First-principles data

Ta2NbGa2 (space group P4/mbm, #127) / PBEsol+DMFT / calculated E_g: 0.0 eV
CaIrAl4Si2 (space group P4/mmm, #123), neutral Si_Al center, supercell of 32 atoms / r²SCAN / density of states N(E) averaged over approximately E_F ± 0.4 eV: 0.208 states/eV per atom
In8PAs6Sb (space group Pmm2, #25), neutral F_i center, supercell of 32 atoms / HSE06 / calculated largest spacing between adjacent energy levels near the Fermi level: 0.281 eV / calculated HOMO-LUMO gap: 0.000 eV
Sc4WRu5 (space group P4/mmm, #123) / SevenNet-l3i5 (machine-learned potential) / arithmetic mean of the Voigt and Reuss shear moduli: 46.51 GPa / Hill-averaged Young's modulus: 127.2 GPa / elastic modulus C11: 252.9 GPa / elastic modulus C12: 133.3 GPa / elastic modulus C13: 113.1 GPa / elastic modulus C33: 221.7 GPa
BaCoGa2 (space group P21/m, #11) / PBEsol+DMFT / largest screened d-shell local moment in the paramagnetic phase: 0.256 Bohr magnetons / max. instantaneous d moment: 1.403 Bohr magnetons / quasiparticle mass enhancement factor m*/m_b: 1.315
IrNiCu4 (space group P4/mmm, #123) / r²SCAN / density of states N(E) averaged over approximately E_F ± 0.2 eV: 0.742 states/eV per atom
Mg3Au2Zn2 (space group Cmmm) / PET-MAD-S 1.6 (machine-learned potential) / compression modulus: 76 GPa
Y5TiN6 (space group C2/m), (010) surface, 15.1 Å film / PET-MAD-S 1.6 (machine-learned potential) / E_surf: 1.9 J/m²
MgCu2In2S5 (010) surface (space group Cm, #8), film 7.9 angstroms in thickness / r²SCAN / electron affinity χ: 4.1 eV
CsCl2 (010) surface (space group C2/m, #12), film 7.1 angstroms in thickness / HSE03 / calculated lowest direct bandgap: 2.084 eV
BeHg3S4 (100) surface (space group I-42m, #121), film 11.2 angstroms in thickness / PET-OMat-S (machine-learned potential) / E_surf: 0.4 J/m²
NbAu2 (space group Cmcm), (001) surface, 9.6 Å film / LDA (remark: doubtful: the cells may differ in a second way, such as a distortion that only some of them made, so their differences needn't come from the stated change) / WF: 5.2 eV